{"formula": "ZrMo3CN", "sg": "Imm2, orthorhombic", "xc": "SevenNet-0 (machine-learned potential)", "V/N [A^3/atom]": 13.3}
{"formula": "ScInN2", "sg": "Pmma", "xc": "DFT-LDA", "V/N [A^3/atom]": 13.7}
{"formula": "Ag2CdSiS4", "sg": "I-42m, tetragonal", "xc": "r2SCAN meta-GGA", "V/N [A^3/atom]": 22.3}
{"formula": "InAl3N4", "sg": "P3m1", "xc": "DFT (PBEsol)", "V/N [A^3/atom]": 11.7}